| Formula | Symmetry | Case | Functional | Net moment [μB/atom] |
|---|---|---|---|---|
| intermetallic NbFeNi2 | I4/mmm | (100) facet, 5.4 Å slab | DFT-PBEsol | 0.55 |
| Ni2Ge3O8 | C2/m | (110) facet, 14.6 Å slab | r2SCAN+rVV10 | 0.31 |
| Co2P2O7 | C2/m | - | DFT-HSE06 | 0.55 |
| intermetallic Pt4NiAg | P4/mmm | (101) facet, 8.0 Å slab | DFT-PBEsol | 0.27 |
| CsCl-type uranium monoarsenide | - | (110) facet, 12.2 Å slab | r2SCAN+SOC | 1.43 |
| intermetallic Ti3In | Fm-3m | - | r2SCAN-L | 0.56 |
| cesium rubidium rhodium oxide Cs3RbRhO4 | Cm | - | DFT-r2SCAN | 0.33 |
| CoPt2 | I4/mmm | (110) surface, 9.6 Å film | GAM | 0.97 |